{"compound": "La₄RuRh", "space_group": "C2/c, no. 15", "method": "r2SCAN meta-GGA", "imaginary part of the interband dielectric function at 3 eV": 15, "imaginary part of the interband dielectric function at 5 eV": 6.2}
{"compound": "Mg3ZnIn", "space_group": "C2/m", "method": "r2SCAN meta-GGA", "imaginary part of the interband dielectric function at 3 eV": 4.7, "imaginary part of the interband dielectric function at 5 eV": 0.96}
{"compound": "MgRu₆Si₅", "space_group": "Immm, no. 71", "method": "r2SCAN meta-GGA", "imaginary part of the interband dielectric function at 0.5 eV": 34, "imaginary part of the interband dielectric function at 0.75 eV": 9.1, "imaginary part of the interband dielectric function at 1 eV": 4.2, "imaginary part of the interband dielectric function at 1.25 eV": 2.6, "imaginary part of the interband dielectric function at 1.5 eV": 3.1, "imaginary part of the interband dielectric function at 2 eV": 7.1}
{"compound": "YSc3Ni4", "space_group": "R-3m", "method": "r2SCAN meta-GGA", "imaginary part of the interband dielectric function at 3 eV": 11, "imaginary part of the interband dielectric function at 5 eV": 8.9}
{"compound": "La₂AgSe", "space_group": "Cmcm, no. 63", "method": "r²SCAN+rVV10", "imaginary part of the interband dielectric function at 0.5 eV": 67, "imaginary part of the interband dielectric function at 0.75 eV": 38, "imaginary part of the interband dielectric function at 1 eV": 24, "imaginary part of the interband dielectric function at 1.25 eV": 17, "imaginary part of the interband dielectric function at 1.5 eV": 11, "imaginary part of the interband dielectric function at 2 eV": 6.3}
{"compound": "Ca₂RhSb₂", "space_group": "C2/m, no. 12", "method": "r²SCAN+rVV10", "imaginary part of the interband dielectric function at 3 eV": 8.7, "imaginary part of the interband dielectric function at 5 eV": 7.0}
{"compound": "RhInSn₃", "space_group": "C2/m, no. 12", "method": "r2SCAN meta-GGA", "imaginary part of the interband dielectric function at 3 eV": 16, "imaginary part of the interband dielectric function at 5 eV": 6.5}
{"compound": "Sc₂BiSe", "space_group": "R3m, no. 160", "method": "r2SCAN meta-GGA", "imaginary part of the interband dielectric function at 0.5 eV": 3.1, "imaginary part of the interband dielectric function at 0.75 eV": 12, "imaginary part of the interband dielectric function at 1 eV": 15, "imaginary part of the interband dielectric function at 1.25 eV": 23, "imaginary part of the interband dielectric function at 1.5 eV": 21, "imaginary part of the interband dielectric function at 2 eV": 17}
{"compound": "BaMg₄Ga₂", "space_group": "Cmmm, no. 65", "method": "r2SCAN meta-GGA", "imaginary part of the interband dielectric function at 3 eV": 12, "imaginary part of the interband dielectric function at 5 eV": 2.4}
{"compound": "CaMg₃In₂", "space_group": "C2/m, no. 12", "method": "r2SCAN meta-GGA", "imaginary part of the interband dielectric function at 0.5 eV": 81, "imaginary part of the interband dielectric function at 0.75 eV": 58, "imaginary part of the interband dielectric function at 1 eV": 42, "imaginary part of the interband dielectric function at 1.25 eV": 37, "imaginary part of the interband dielectric function at 1.5 eV": 38, "imaginary part of the interband dielectric function at 2 eV": 28}
{"compound": "RuRh₂Pt", "space_group": "R3̄m, no. 166", "method": "r2SCAN meta-GGA", "imaginary part of the interband dielectric function at 3 eV": 17, "imaginary part of the interband dielectric function at 5 eV": 4.3}
{"compound": "Sc4Au3Zn", "space_group": "R-3m", "method": "r2SCAN meta-GGA", "imaginary part of the interband dielectric function at 0.5 eV": 77, "imaginary part of the interband dielectric function at 0.75 eV": 39, "imaginary part of the interband dielectric function at 1 eV": 17, "imaginary part of the interband dielectric function at 1.25 eV": 10, "imaginary part of the interband dielectric function at 1.5 eV": 9.3, "imaginary part of the interband dielectric function at 2 eV": 8.4}